Simulation summary

1. Mn2Fe5Pt [No. 44]: DFT (PBEsol) (remark: not the ground state) average volume per atom 10.7 A^3/atom